First-principles data

Within r2SCAN with half a core hole, an O atom (neighbours Ga at 1.86 Å (which has 5 O), Ga at 1.92 Å (5 O), In at 2.24 Å (5 O)) in a-InGaO (In:Ga = 3:1) (defect-free, melt-quenched sample 6, broadened by 1 eV, energy scale aligned to the experimental peak of ZnO) (remark: such values missed their lab check; a learned potential made the glass) is found to have a X-ray absorption onset E_onset at the O K edge (0.25 Mb criterion) of 532.09 eV, a centre of gravity of the oxygen K-edge X-ray absorption spectrum over 528–548 eV of 539.17 eV, an O K-edge XANES peak energy (peak 1 of 2) of 535.2 eV and an O K-edge XAS peak position (peak 2 of 2) of 542.5 eV.